Simulation summary

1. monoclinic Fe3Ni2 (C2/m), (100) facet, 17.4 Å thick film: DFT-PBE surface energy 2.1 J/m²
2. rhombohedral AlGaO3 (R-3), (0001) facet, 8.8 Å thick film: MACE-MPA-0 (machine-learned potential) surface energy 1.0 J/m²
3. tetragonal ordered Sn0.5Si0.5O2 (P-421m), (100) facet, 8.9 Å thick film: r2SCAN+rVV10 (remark: doubtful: it includes the strain energy of another functional's geometry) surface energy 1.4 J/m²
4. hexagonal CoCu (P63/mmc), (10-10) facet, 6.5 Å thick film: SevenNet-0 (machine-learned potential) surface energy 1.7 J/m²
5. rhombohedral ordered Ga0.6Al0.4Sb (R3m), (11-20) facet, 6.5 Å thick film: PET-OMat-S+D3(BJ) (machine-learned potential) surface energy 0.7 J/m²
6. zincblende FeN, (110) facet, 10.3 Å thick film: MACE-MPA-0 (machine-learned potential) surface energy 0.8 J/m²
7. monoclinic Ge2O6Ti (C2/c), (001) facet, 7.9 Å thick film: PET-OMat-S (machine-learned potential) surface energy 1.4 J/m²
8. LiScTe4 (P21/c), (001) surface, 10.4 Å film: DFT-PBEsol surface energy 0.4 J/m²
9. Ga3As2Sb (P3m1), (11-20) surface, 4.1 Å film: vdW-DF-cx (remark: doubtful: it includes the strain energy of another functional's geometry) surface energy 0.6 J/m²
10. Li2O (Fm-3m), (110) surface, 14.7 Å film: PW91 (remark: doubtful: it includes the strain energy of another functional's geometry) surface energy 0.9 J/m²
11. 2H-CuInO2 (P63/mmc), (11-20) facet, 8.4 Å thick film: MACE-MPA-0+D3(BJ) (machine-learned potential) surface energy 1.1 J/m²
12. rocksalt HfN, (001) facet, 9.1 Å thick film: PET-MAD-S 1.6 (machine-learned potential) surface energy 1.4 J/m²